DFT results

We ran r2SCAN on Si on C's site next to interstitial F in 4H-SiC (P63mc) (in its lowest form at each charge) (remark: not checked against measurements) and found that its algebraically smallest eigenvalue of Pij, the elastic dipole tensor, in the +1 charge state with EF at the valence-band edge (positive if the crystal expands) is 28.2 eV, its intermediate principal value of the force dipole tensor (elastic dipole, positive for dilation of the crystal) in the +1 charge state, EF at the valence band top is 30.6 eV and its elastic dipole tensor, max. principal value (q = +1, EF at VBM, > 0 for expansion) is 38.0 eV.

When a nearest-neighbor Ga_Al–Hf_Al pair in α-Al2O3 (R-3c) (ground-state configuration in each charge state) is calculated with DD-r2SCAN (remark: not checked against measurements), the algebraically smallest eigenvalue of Pij, the elastic dipole tensor, in the -1 charge state with EF at the valence-band edge (positive if the crystal expands) is 24.6 eV, the intermediate principal value of the force dipole tensor (elastic dipole, positive for dilation of the crystal) in the -1 charge state, EF at the valence band top is 43.5 eV and the elastic dipole tensor, max. principal value (q = -1, EF at VBM, > 0 for expansion) is 43.5 eV.

When a nearest-neighbor C_O–Zn_Ga pair in β-Ga2O3 (ground-state configuration in each charge state) is calculated with DD-r2SCAN (remark: the pair may not be bound; not checked against measurements), the algebraically smallest eigenvalue of Pij, the elastic dipole tensor, in the -1 charge state with EF at the valence-band edge (positive if the crystal expands) is -2.5 eV, the intermediate principal value of the force dipole tensor (elastic dipole, positive for dilation of the crystal) in the -1 charge state, EF at the valence band top is 15.9 eV and the elastic dipole tensor, max. principal value (q = -1, EF at VBM, > 0 for expansion) is 15.9 eV.

When Li on Ga's site next to Zn on Ga's site in wurtzite GaN (P63mc) (in its lowest form at each charge) is calculated with r2SCAN (remark: the pair may not be bound; not checked against measurements), the algebraically smallest eigenvalue of Pij, the elastic dipole tensor, in the -2 charge state with EF at the valence-band edge (positive if the crystal expands) is 1.0 eV, the intermediate principal value of the force dipole tensor (elastic dipole, positive for dilation of the crystal) in the -2 charge state, EF at the valence band top is 3.4 eV and the elastic dipole tensor, max. principal value (q = -2, EF at VBM, > 0 for expansion) is 7.4 eV.

When La on Hf's site next to interstitial H in HfO2 (Pca21) (in its lowest form at each charge) is calculated with r2SCAN (remark: not checked against measurements), the algebraically smallest eigenvalue of Pij, the elastic dipole tensor, in the -2 charge state with EF at the valence-band edge (positive if the crystal expands) is 16.0 eV, the intermediate principal value of the force dipole tensor (elastic dipole, positive for dilation of the crystal) in the -2 charge state, EF at the valence band top is 19.7 eV and the elastic dipole tensor, max. principal value (q = -2, EF at VBM, > 0 for expansion) is 33.8 eV.

We ran r2SCAN on C on O's site next to N on O's site in α-quartz SiO2 (P3221) (in its lowest form at each charge) (remark: depends on the cell's size; not checked against measurements) and found that its algebraically smallest eigenvalue of Pij, the elastic dipole tensor, in the +1 charge state with EF at the valence-band edge (positive if the crystal expands) is -12.9 eV, its intermediate principal value of the force dipole tensor (elastic dipole, positive for dilation of the crystal) in the +1 charge state, EF at the valence band top is -3.2 eV and its elastic dipole tensor, max. principal value (q = +1, EF at VBM, > 0 for expansion) is 1.8 eV.

We ran DD-r2SCAN on a nearest-neighbor La_Zr–H_i pair in HfZrO4 (Pc) (ordered alloy, lowest-energy configuration for each charge state) (remark: not checked against measurements) and found that its algebraically smallest eigenvalue of Pij, the elastic dipole tensor, in the -2 charge state with EF at the valence-band edge (positive if the crystal expands) is 14.2 eV, its intermediate principal value of the force dipole tensor (elastic dipole, positive for dilation of the crystal) in the -2 charge state, EF at the valence band top is 19.3 eV and its elastic dipole tensor, max. principal value (q = -2, EF at VBM, > 0 for expansion) is 33.4 eV.